DFT results

Formula  Symmetry  Case  Functional  Remark  Result
zinc-blende SiGe  F-43m  interstitial Cu, an ordered alloy, charge +1, atom: Si with 4 Ge at 2.40 to 2.44 Å and 1 Cu at 2.46 Å, 2.5 Å from the defect  r2SCAN ΔSCF  such values missed their lab check; one k-point can split like atoms by about 0.3 eV; the frozen core may make Si's shifts 10 to 20% too large  final-state (screening) part of the Si 2p shift (relative to the perfect crystal) -0.02 eV
HfAl₂O₅ glass  -  reaction Hf-O + HCl → Hf-Cl + H-O of one molecule with one Hf-O bond, at one 3.89 Å bond picked for a low transition state and for a low product, with the attacked Hf bonded to 6 O, and the leaving O to 1 Al and 2 Hf at angles of 64°, 67° and 134° to the bond, before the molecule comes  r2SCAN+rVV10  a learned potential made the glass  Bader charge of the attacked Hf 2.59 e; Bader charge of the leaving O -1.45 e
initially adsorbate-free Mo(110) slab with N added at an areal density of 1.2 nm⁻²  -  recoil ejection of MoN from the surface, 9.319 eV outward recoil normal to the surface applied to all of MoN including shared ligands, one trajectory, 10 Mo-Mo and 3 N-Mo bonds to the surface, Mo 1.10 Å below the highest atom, A = 0.84 nm², T = 0 K  r2SCAN molecular dynamics  -  angle of its flight from the normal (as the Mo comes clear) 31 degrees; kinetic energy of its lateral motion (as the Mo comes clear) 0.11 eV; kinetic energy of the slab (as the Mo comes clear) 0.93 eV; largest displacement in the slab (as the Mo comes clear) 0.29 Å
Ge–Ge scission by HF in aqueous media (germanium modeled as the Ge(GeH₃)(OH)₂–GeH₃ cluster)  -  6 added explicit waters, c(etchant) = 1 mol/L, along the associative path  LC-ωPBE-D3(BJ)/SMD//B3LYP-D4  this method missed its lab check; in ωB97M-V/SMD it lies below a neighboring minimum, so is no barrier from that side  Gibbs energy of the third transition state relative to the separated reactants (H transfer, 25 °C) 128.3 kJ/mol
α-cristobalite SiO₂(101), θ(F) = 4.9 nm⁻²  -  ligand transfer F* + Sn(CH3)4 → CH3* + SnF(CH3)3, which hands CH3 to a top Si atom (originally bonded to 3 O and 1 F), 1.63 nm² supercell  HSE06-D3(BJ)//r2SCAN+rVV10  not checked against measurements  adsorption energy before reaction (negative if bound) -0.46 eV; reaction energy (from the separated reactants to the separated products) 0.24 eV; reaction energy (from the separated reactants to the adsorbed products, before desorption) -0.32 eV; desorption energy of the gaseous product 0.56 eV
CF2C(O)CHC(CF3)O adsorbed on Al/Cu-terminated η2-CuAl(001) (axes b < c < a)  -  -  rev-vdW-DF2  some starts fell apart, so it may be short-lived  net Bader charge on the adsorbate -1.97 e; work function change on adsorption (one adsorbate per 1.48 nm²) 0.50 eV; highest harmonic wavenumber of the adsorbate 3125 cm-1
reaction Ir(hfac)(CO)2* → Ir(hfac)(CO)* + CO* on Ir(111) precovered with 4.3 C2H5 per nm²  -  1.61 nm² cell, hfac: hexafluoroacetylacetonate  harmonic transition-state theory on RPBE//rev-vdW-DF2  any barrier to entering the layer is left out; may be too fast, as any rise to the separated fragments isn't counted  log10 of the reaction probability per collision from the gas (300 °C, if the layer doesn't block it) -21.4
boron monoarsenide  F4̄3m  triaxial tension, σ_1 = σ_2 = σ_3  DFT (PBEsol)  not checked against measurements  ideal hydrostatic tensile strength (first peak of the true stress) 23.9 GPa; engineering mean linear strain at the peak stress 16 %